Simulation summary

According to HSE06, a substitutional Au atom in carbon (Fd3̄m) (charge 0, spin 3/2, about Td symmetry, nucleus: C with 4 C at 1.52 to 1.54 Å, 5.07 Å from the atom with the most spin, mean of 12 alike) has a principal ¹³C hyperfine coupling constant of smallest magnitude of 1.54 MHz, an A(¹³C) principal value (second largest in magnitude) of 1.64 MHz, a principal ¹³C hyperfine coupling constant of largest magnitude of 2.89 MHz and a core polarisation term of the ¹³C isotropic HFCC of -0.31 MHz.